free-standing (010) slab of nonpolar orthorhombic (Pbcn) HfO2 with 6 cation layers, Miller indices referred to a 4.9 × 5.7 × 5.2 Å cell, 1 H2O adsorbed per 25 Å² surface cell on each side
functional: HSE06 on r²SCAN+rVV10 geometries
remark: this method missed its lab check; it may have no barrier to the lower form; sensitive to the arrangement of H; only metastable; the k-mesh can miss a band edge
depth of the bulk valence band maximum below the average of the two surface vacuum levels: 7.99 eV

polar Pca2₁ Hf0.5Zr0.5O2 with cation-site fractions of 6.25% La and 6.25% Ta, (001) film with εxx = εyy = -2% in the film plane, one Hf14Zr14La2Ta2O64 SQS supercell, homogeneous reversal via space group Pbcm, O atoms traversing the cation planes
functional: r²SCAN+rVV10
remark: not checked against measurements
barrier height for polarization switching: 119.8 meV per formula unit
energy of the polarization-reversed state with respect to the starting state, for a fixed dopant arrangement: -0.1 meV per formula unit
spontaneous polarization Ps (half the switched charge along c): 67.2 μC/cm2

corundum (Al2O3), Ge-Hf pair (Ge_Al–Hf_Al), most stable geometry for each charge state
functional: HSE06
remark: not checked against measurements
(0/-) level relative to the valence band maximum: 6.79 eV
rate of change with pressure of ET − EV for the (0/-1) level: 23 meV/GPa
pressure coefficient of the depth of the (0/-1) charge transition level below the conduction band edge: 29 meV/GPa

single Pt atom on free-standing 1L 1H-MoS2 with one S vacancy in the upper face at ε = +4% (biaxial tension), adsorption site on approach from below
functional: r²SCAN+rVV10
remark: this method missed its lab check
out-of-plane position relative to the sheet center plane: -2.62 angstrom

HfSiO4 in I41/amd, Al on Si's site next to P on Si's site, charge +1, spin 1/2, about Cs symmetry, nucleus: O with 1 Al at 1.81 Å and 2 Hf at 2.20 to 2.33 Å, with the most spin
functional: HSE06
atomic p spin population ρp (PAW sphere): 0.671 electrons

the Σ83 (735)[11-2] symmetric tilt grain boundary in rock-salt ZrN
functional: PBEsol + Landauer transport
remark: the same calculation in r2SCAN missed its lab check on pure metals' clean boundaries
specific resistance (resistance × area): 1.25 fΩ m²
R̄: 59.0 %
Landauer–Büttiker conductance per unit area: 0.4720 ×10¹⁵ S/m²

Re-for-Ru substitution in amorphous Ru37Ta37N26, sample mean, one value per site
functional: RPBE on r²SCAN geometries
remark: not checked against measurements; a learned potential made the glass; only 1 site gave a value; sites were chosen for an easy hop of the host's atom
binding energy with an adjacent ruthenium vacancy, positive when binding is favorable: -0.05 eV
Q − Q_self for the vacancy hop, with Ru as the self-diffusing atom (barrier difference less binding): 0.25 eV

Si-H scission by F⁻ (aq., Si(SiH3)3-H cluster for Si), no explicit water beyond the model, etchant concentration 1 mol·L⁻¹, associative mechanism
functional: ωB97M-V/SMD//B3LYP-D4
remark: this method missed its lab check; the vibrations don't confirm a saddle; with so few waters the separated reactants lie too high, so the etchant seems too reactive
Gibbs free energy change at 25 °C from the separated reactants to transition state 1 (Si-F bond-forming step): 6.6 kJ mol⁻¹

interstitial hydrogen close to the interface between Al2O3 and Al0.25Ga0.75N(0001), 0.9 Å into the Al0.25Ga0.75N from interface 2, the N face, (000-1), of Al0.25Ga0.75N against Al2O3, bonded to 1 N at charge +1, bonded to 2 Al at charge -1, Fermi level at the VBM of Al0.25Ga0.75N, against H2 molecules
functional: HISS
remark: one site in one model; not checked against measurements
E_f (q = +1): -2.84 eV

amorphous indium-gallium oxide (1:5 In:Ga), Ga atom (bonded to 5 O at 1.90 to 1.99 Å), melt-quench model no. 6, without defects
functional: HSE06 on r²SCAN geometries
remark: such values missed their lab check; a learned potential made the glass; the sign means little, as η is near 1
⁷¹Ga quadrupole coupling C_Q (eQV_zz/h): -10.9 MHz

the gas-phase oxidative addition CuCp + HCl → CuHCpCl
functional: PBE0-D3(BJ)//ωB97X-D3(BJ)
remark: the same calculation in ωB97M-V missed its lab check on activation energies
TS enthalpy relative to isolated reactants (triplet surface, T = 298 K): 120.0 kJ mol⁻¹

AlN, Si-vacancy pair (Si_Al–Vac_N), charge -1, Cs symmetry, local vibrational mode: the 2nd highest of 2, in a phonon gap
functional: HSE06 at r²SCAN's lattice
remark: its lab check passed, but had no case like this
harm. freq.: 601 cm-1

amorphous In-Ga-Zn oxide (In:Ga:Zn = 3:1:2), Ga atom (bonded to 4 O; 2.96 Å from the defect) at an O vacancy holding one H (charge -1; as H on metal; the missing O was bonded to 1 In and 2 Zn; nearest metals Zn at 1.8 Å, In at 1.9 Å, Zn at 1.9 Å, In at 3.1 Å and Ga at 3.5 Å)
functional: LAK on r²SCAN geometries
remark: such values missed their lab check; a learned potential made the glass; it may ionize in a larger cell; metals trap two of the electrons, and in HSE06 such forms are almost never as stable as charge +1
⁷¹Ga quadrupole coupling C_Q (eQV_zz/h): 6.1 MHz

gaseous Zr(SiH3)(NMe2)3, name: tris(dimethylamido)(silyl)zirconium
functional: ωB97M-V//ωB97X-D3(BJ)
weight of Si-centered 3p orbitals in the vertical-ionization hole orbital: 56 %
weight of Zr-centered 4d orbitals in the vertical-ionization hole orbital: 13 %
weight of H-centered 1s orbitals in the vertical-ionization hole orbital: 10 %
weight of Zr-centered 5s orbitals in the vertical-ionization hole orbital: 5 %
weight of Si-centered 3s orbitals in the vertical-ionization hole orbital: 5 %
weight of N-centered 2p orbitals in the vertical-ionization hole orbital: 4 %

adsorbed CCCC(CF2)O on θ-CuAl2(101) with mixed Al/Cu termination
functional: RPBE//rev-vdW-DF2
remark: the same calculation in rev-vdW-DF2 missed its lab check; the surface itself rearranges
formation energy ΔEf with respect to gaseous CH4, H2O, HF and H2: 10.97 eV

AlCl4 on Al/Cu-terminated η2-CuAl(001) (axis setting b < c < a)
functional: rev-vdW-DF2
remark: this method missed its lab check; some starts fell apart, so it may be short-lived
formation energy E_f with respect to solid aluminum and gaseous HCl and H2: -6.70 eV

interstitial O near the Si(111)/SiO2 interface, 9.0 Å into the Si from interface 2, bonded to 2 Si at charge 0, Fermi level at the VBM of Si, against O2 molecules
functional: HSE06
remark: one site in one model; not checked against measurements
E_f (q = 0): -2.60 eV

Si–Si cleavage step in silicon wet etching by aqueous HF2⁻ with NH4⁺ (cluster model SiH(OH)2-SiH3), associative mechanism, 3 additional explicit waters, preformed etchant complex at 1 mol/L
functional: ωB97M-V/SMD//B3LYP-D4
remark: this method missed its lab check
electronic energy of the entrance-channel complex relative to the separated-reactant asymptote: -52.7 kJ mol⁻¹
relative electronic energy of TS1 (Si–F bond forming, separated reactants = 0): -15.8 kJ mol⁻¹
electronic energy of INT1 (adduct) relative to the isolated reactants: -26.5 kJ mol⁻¹
ΔEel(TS2, Si–Si cleavage) vs. separated reactants: 1.1 kJ mol⁻¹
E_elec rel. to isolated reactants (2nd intermediate, bond broken, new group on centre): -16.6 kJ mol⁻¹
E(TS3) − E(separated reactants) for the step with 3 H transfers: -8.0 kJ mol⁻¹

gas-phase silylation Ir(acac)(CO)2 + Si2Cl6 → Ir(SiCl3)(CO)2 + SiCl3OC(CH3)(CHC(CH3)(O)), acac: acetylacetonate
functional: PBE0-D3(BJ)//ωB97X-D3(BJ)
remark: not checked against measurements; an atom bridges the metal and another atom in the product
H(products) − H(reactants) at 298 K: 45.2 kJ mol⁻¹

ordered In0.125Al0.875N in Cm, Sr substitutional on Al, chemically ordered alloy, 2a site, 4 N neighbors, mean bond length 1.91 Å
functional: r2SCAN
remark: the spin is unsure
no. of unpaired electrons for defect charge 0: 1
no. of unpaired electrons for defect charge -1: 0.0

V at the coincidence interface of Mo(110) with β-Si3N4(0001), one solute atom per 1.05 nm², matched at 15:2 surface cells, rotated by 19.5°, Si3N4 strained by 3.6% and 1.5%
functional: r2SCAN
remark: not checked against measurements; an idealized interface, with no sites tried inside the Si3N4; the fracture surfaces are metastable; the parted face has a broken bond, near which the guest sits; includes a transfer of charge that parted faces wouldn't have
free-surface segregation energy of a solute from a substitutional site in bulk Mo to the Si3N4 fracture surface (negative if bound): -2.29 eV

baddeleyite (ZrO2), vanadium substitutional on Zr, charge -2, spin 3/2, about C1 symmetry, nucleus: O with 3 Zr at 2.11 to 2.21 Å and 1 V at 2.21 Å, 2.21 Å from the atom with the most spin
functional: HSE06
¹⁷O principal hyperfine coupling constant (smallest in magnitude): 1.18 MHz
¹⁷O A-tensor eigenvalue of intermediate magnitude: 1.54 MHz
¹⁷O principal hyperfine coupling constant (largest in magnitude): 2.24 MHz
core spin-polarisation contribution to A_iso(¹⁷O): 0.14 MHz

gas-phase ion-pair formation e⁻ + YH(NMe2)2 → Y(NMe2)2⁺ + H⁻ + e⁻
functional: r²SCAN-D4//ωB97X-D3(BJ)
remark: not checked against measurements
thermochemical reaction threshold ΔE(0 K): 7.40 eV

reaction Ti(CH3)Cl3(g) + Si2H6(g) → TiSi2(s) + H2(g) + CH4(g) + 3 HCl(g)
functional: ωB97M(2) with measured sublimation enthalpies and rev-vdW-DF2's formation energy of the solid
remark: the same calculation in ωB97M-V missed its lab check
reaction enthalpy at 298 K: 0.13 eV

reaction SiH3N(CH3)2* → N(CH3)2* + SiH3* on Si-terminated tetragonal MoSi2(112) precovered with 2.4 (CH3)3CN per nm², periodic surface cell of 1.65 square nanometres
functional: optB88-vdW//rev-vdW-DF2
remark: the same calculation in rev-vdW-DF2 missed its lab check on clean surfaces' barriers; DFT didn't follow the whole path; it binds differently on the clean surface; the clean surface's cell may differ in width
ΔEa,app (covered − clean), with gas-phase reference states: 1.64 eV

Ge_2O≡Ge• dangling bond with added SH, near the HfO2/Ge(001) interface, 0.3 Å into the germanium from its lower (001) interface with HfO2 (interface 2)
functional: TASK
remark: one site in one model; shallow levels aren't counted; a lower structure may be missing; a nearby site is lower; a lower state of another sort isn't counted
stable defect charge state q from VBM to CBM of Ge: 0.00 e

the aqueous cleavage of the Hf-O bond of HfF3-OSi(OH)3 (a cluster model of a silicate of Hf) by HCl, 3 further explicit waters, etchant at 1 mol/L, its parts already together, a path on which the metal first binds the new group
functional: ωB97M-V/SMD//B3LYP-D4
remark: this method missed its lab check; includes the metal's uptake of water; the metal may hold too few waters; forms with a further bridge, which can be much lower, were left out
G(reactant complex) − G(separated reactants) at 25 °C: -82.2 kJ mol⁻¹
Gibbs free energy change at 25 °C from the separated reactants to transition state 1 (Hf-Cl bond-forming step): -43.1 kJ mol⁻¹
Gibbs free energy of the first intermediate (bond intact, new non-water ligand on the metal) relative to the separated reactants at 25 °C: -70.2 kJ mol⁻¹
ΔG of the second intermediate vs. separated reactants (bond intact, new ligand other than H2O on the metal, 25 °C): -75.1 kJ mol⁻¹
Gibbs free energy of TS3 (Hf-O bond cleavage) relative to the separated reactants at 25 °C: -57.6 kJ mol⁻¹

ordered In0.5Ga0.5As, recoiling As atom, CuAu-ordered ZB, first shell 2 Ga and 2 In, 144 atoms per supercell, 0 K, recoil direction [-1 0.89 0.53], 12° off the closest bond, b = 0.5 Å from the Ga atom 2.4 Å downstream
functional: r²SCAN molecular dynamics
remark: not checked against measurements; from the kinematics of one head-on collision with a free atom
threshold H ion energy for any lasting displacement damage: 198 eV
threshold He ion energy for any lasting displacement damage: 54.0 eV
threshold B ion energy for any lasting displacement damage: 23.6 eV
threshold F ion energy for any lasting displacement damage: 16.1 eV
threshold Ar ion energy for any lasting displacement damage: 11.5 eV
threshold As ion energy for any lasting displacement damage: 10.4 eV

pristine W(110), surface W atom (bonded to 10 W, and to N of the adsorbate; 0.1 Å above the adsorbate-free surface's top heavy atom; one of 2 alike) beside the adsorbed product of the step NH3 → NH2* + H* (NH3 dissociates at a bond to H), 0.88 nm⁻² coverage
functional: r²SCAN on r²SCAN+rVV10 geometries
remark: the product may have lower forms
Bader effective charge of tungsten in the ground state: 0.29 e
Q_Bader of W (final state, incl. core-hole charge): -0.28 e

bare Rh(111) surface, reaction NH3 → NH2* + H* (dissociative adsorption), 0.99 nm² simulation cell
functional: r²SCAN+rVV10
remark: r2SCAN+rVV10's magnetism here may be an artefact
Bader atomic charge Q(N) of the reacting atom in the transition-state structure: -1.00 e
Bader atomic charge Q(H) of the reacting atom in the transition-state structure: 0.15 e

near-interface Si dangling bond backed by three Si, HfSiO4 on Si(001), 0.6 Å into the Si from interface 1, the upper (001) face of Si against HfSiO4, total charge 0, reaction: Si-H + H′2 → Si-H′ + HH′
functional: RPBE
remark: one path at one site in one model; the same calculation in HSE06 missed its lab check
E_rel of the initial state (ref. charge-neutral passivated site alone and free H2): 0.47 eV
ETS − [E(neutral passivated site) + E(H2, gas)]: 1.93 eV
final-state energy relative to the isolated neutral passivated site and gas-phase H2: 0.47 eV

vanadium-doped germanium (Fd-3m) with a substitutional dopant concentration of 6.8×10²⁰ cm⁻³ (1.56 at.%), neutral dopants arranged periodically, fixed undoped r2SCAN cell, without spin-orbit interaction, Ec evaluated at L
functional: r2SCAN
remark: not checked against measurements
VBM shift upon doping, with host-core alignment: -0.106 eV
spectral weight PKm(k) of the valence band edge state: 81 %
VBM weight on V: 9.9 %
valence band edge spin splitting (minority minus majority): 0.124 eV
change in CBM energy due to doping, with the host atom cores as reference: 0.090 eV
unfolded weight at the conduction band edge Ec: 87 %